Calculated properties

We ran DFT-PBE on a (10-10) slab of InGaO3 II (11.5 Å film) and found that its electron affinity is 4.83 eV.

When the (001) surface of alpha-cristobalite GeO2 (P41212) (5.5 Å film) is calculated with HSE06@PBE, the electron affinity is 5.66 eV.

We ran DFT-PBE on a (110) slab of antifluorite Rb2Se (Fm-3m) (11.5 Å film) and found that its electron affinity is 1.80 eV.

We ran DFT-HSE06 on a (100) slab of PbCdS2 (Pmn2_1) (7.7 Å film) and found that its electron affinity is 3.28 eV.

We ran DFT-PBE on a (11-20) slab of GaAlN2 (P3m1) (9.5 Å film) and found that its electron affinity is 3.57 eV.

We ran PBE+D3 on a sheet of 1T-SnSe2 (P-3m1) (3 layers) and found that its electron affinity is 5.29 eV. When SnSe2 (P-3m1) is measured, the electron affinity is 5.18 eV (n-type).

When a sheet of CdI2-type NiO2 (2 layers) is calculated with r2SCAN+rVV10, the electron affinity is 7.05 eV.

We ran HSE06@PBE on the (100) surface of HInO2 (Pmn21) (6.6 Å film) and found that its electron affinity is 4.66 eV.